At the r²SCAN+rVV10 level, a Pca2_1 ZrO2 (011) slab in vacuum (8 cation layers) (polar axis c, with 1 × (O replaced by N on the positive face and H⁺ added on the negative face) per 38 Å² cell) (remark: not checked against measurements; the bare film is only metastable) shows a total-energy change from the pristine slab per charge pair introduced at the surfaces, with NH3 as reactant and H2O as product (negative = exothermic) of 0.436 eV.
At the r²SCAN on r²SCAN+rVV10 geometries level, a Pca2_1 Hf0.5Zr0.5O2 (100) slab in vacuum (6 cation layers) (polar axis c, Hf and Zr in alternate planes, with 2 × (O added as a peroxide) on each face per 26 Å² cell) (remark: not checked against measurements; the bare film is only metastable) shows an oxygen adsorption energy E_ads per adatom in the peroxo configuration, with respect to the clean film and O2 (exothermic if negative) of 0.413 eV.